First-principles data

gaseous ZnH⁺ (singlet, cation of: zinc monohydride) was studied in ωB97X-D3(BJ), where its vibrational zero-point energy equals 0.121 eV and its harmonic frequency equals 1956 cm-1. The (Si_C + C_i) complex in 4H-silicon carbide (4H polytype, charge 0, C1 symmetry, local vibrational mode: the highest of 3, mainly a stretch of C-C) was studied in RPBE at r2SCAN's lattice, where its harmonic frequency equals 1231 cm-1. Within HSE06 hybrid DFT, the point defect Ru_Cd in hawleyite (cadmium sulfide) (with the pure elements as reservoirs) (remark: a hybrid suits this metal reservoir poorly; not checked against measurements) is found to have a formation energy with the Fermi level at midgap of 2.39 eV, a stable charge state q at midgap EF of 1 e, an E_form at the VBM (q = +2) of 0.61 eV, an E_form at the VBM (q = +1) of 1.34 eV and an E_form at the VBM (q = 0) of 2.42 eV. Within r2SCAN+rVV10, F2 adsorbed on germanium (100)-(2×1) terminated with one Cl per dimer atom (coverage 0.78 per nm², intact) (remark: at best metastable, as a reacted form is lower in r2SCAN+rVV10) is found to have a shortest adsorbate-surface F(ads)···Cl(surf) contact (non-bonded) of 2.72 Å and a maximum change in F–F bond length upon adsorption of 0.020 Å. An In atom (neighbours O at 2.04, 2.09, 2.29 and 2.44 Å; H at 1.72 Å; nearest metal Zn at 3.12 Å; 1.72 Å from the defect) at an O vacancy holding two H (charge 0; as two H on metals; the missing O was bonded to 2 In and 1 Zn; nearest metals In at 2.0 Å, Zn at 2.1 Å, In at 2.1 Å, Zn at 3.6 Å and Zn at 3.6 Å) in amorphous InGaZnO4 of low density (5.53 g/cm³) was studied in r2SCAN meta-GGA (remark: not checked against measurements; a learned potential made the glass; with the core hole its sign may differ), where its initial-state chemical shift of the In 1s binding energy from its mean in the defect-free film equals -0.03 eV and its initial-state In 1s core-level shift (CLS) from the same atom's binding energy in the pristine structure equals 0.10 eV. *CNH2 → *NH2 + *C on C49-TiSi2(021) (Si-terminated, cell axes a < c < b) was studied in rev-vdW-DF2, where its C-N bond length in the transition state (breaking bond) equals 1.99 Å, its transition-state imaginary-mode wavenumber with immobile slab atoms, sign dropped equals 358 cm-1, its net QTAIM charge on the adsorbate in the transition state equals -2.30 e and its ΔE_ZPE‡ for the forward reaction equals -0.07 eV. Within ωB97X-D3(BJ), gaseous c-C4H2F4⁺ (doublet, rearranged, cation of: 3,3,4,4-tetrafluorocyclobutene) is found to have a vibrational zero-point energy of 1.507 eV. host Al-O bond close to the interface of an amorphous Al2O3 film on amorphous InGaZnO4 (0.3 Å into the amorphous InGaZnO4 from interface 1, total charge 0, reaction: among the atoms of Al-O + HF, a step that breaks In-O, In-O, In-O, In-O, In-O, O-Al and O-H and forms In-F, In-O, In-O, In-O, In-O, O-Al and O-H) was studied in r2SCAN + transition-state theory with a kT/h prefactor (remark: one path at one site in one model; a more direct path may be much lower; may include a change elsewhere in the stack; not checked against measurements), where its log10 of the ZPE-corrected forward rate constant in s⁻¹ at 125 °C equals -8.9, its log10 of the ZPE-corrected forward rate constant in s⁻¹ at 400 °C equals 0.2, its log10 kr (s⁻¹, ZPE-corrected, T = 125 °C) equals -6.5 and its log10 kr (s⁻¹, ZPE-corrected, T = 400 °C) equals 1.7.